Calculated properties

Crystal & System & Theory & Remark & Result \\
\hline
H_i in amorphous InGaZnO4 & total charge 0, r(Zn–H) = 1.98 Å, r(H···O) = 2.37 Å to the nearest O & r2SCAN meta-GGA & a learned potential made the glass & Bader charge of H -0.10 e \\
amorphous SiO2 with 4.1 OH per nm² & reaction [C2H3O2]* + Ru(dmpd)2 → dmpd* + [C2H3O2]Ru(dmpd) (Ru(dmpd)2 = bis(2,4-dimethylpentadienyl)ruthenium) at a full inhibitor layer of acetic acid (bound by AcOH + OH* → C2H3O2* + H2O; 3.4 per nm²), less one molecule per cell,, 1.45 nm² cell & rev-vdW-DF2//r²SCAN+rVV10 & not checked against measurements; a spectator ligand has slipped on or left its metal; one patch of a glass that a learned potential made; the slab has a lower form & reaction energy (from the separated reactants to the adsorbed products) 0.67 eV \\
Hf(OEt)4 adsorbed on Si(100)-(2×1), with one Cl on each dimer atom & coverage 0.42 per nm², reacted: HfC8H20O4Cl2 (with Cl2 from the surface, on Si) & r²SCAN+rVV10 & not checked against measurements; counts from the monomer, though the vapour can be largely dimers; other products may be lower & reactive adsorption energy from the gas (negative if exothermic) -1.43 eV \\
Ti(C2H5)Cl3(ads) → Ti(C2H4)Cl3(ads) + H(ads) on Al-terminated Al3Ti(110) & - & optB88-vdW//rev-vdW-DF2 & the same calculation in rev-vdW-DF2 missed its lab check; the program warned about an electronic state; further bonds break past the saddle & activation barrier from the adsorbed reactant 0.91 eV \\
TiN(111), with a full layer of O in the places of the next N, and H on one O in three & reaction O-H* + hexyne → O-(hexyne·H)* (hexyne = 3-hexyne), 0.93 nm² cell, gas at 10 Pa & transition-state theory on r²SCAN+rVV10 & this method missed its lab check on sticking probabilities; a higher saddle may lie on the way; its electronic state is in doubt; the product can fall back, so it assumes a further step that takes 1 s & log10 of the net rate per site in s⁻¹, ignoring competing reactions (150 °C) -0.8; log10 of the net rate per site in s⁻¹, ignoring competing reactions (250 °C) -2.2; log10 of the net rate per site in s⁻¹, ignoring competing reactions (350 °C) -4.2; log10 of the net rate per site in s⁻¹, ignoring competing reactions (450 °C) -5.6 \\
rhodium deposition via RhH(PF3)4(g) + 2 H2O2(g) → Rh(s) + 4 POF3(g) + 5/2 H2(g) & - & ωB97M(2) with measured sublimation enthalpies & the same calculation in ωB97M-V missed its lab check & reaction enthalpy at 298 K -7.08 eV \\
unmodified HfO2(001) in the monoclinic phase & ordered monolayer of the carboxylic acid C5H10O2 (R-COOH → RCOO* + H*, R = butyl, H* on a surface anion), coverage 3.79 molecules nm⁻², 1 per surface cell & r²SCAN+rVV10 on rev-vdW-DF2 geometries & not checked against measurements; includes a rearrangement of the surface & reaction energy per molecule (from the uncoated surface and the gas, negative if favourable) -2.94 eV \\
the gas-phase ion-pair formation e⁻ + CH2FCF3 → CF3CH2⁺ (rearranged) + F⁻ + e⁻ & parent molecule: 1,1,1,2-tetrafluoroethane & r²SCAN-D4//ωB97X-D3(BJ) & not checked against measurements & thermochemical threshold energy at 0 K 10.27 eV \\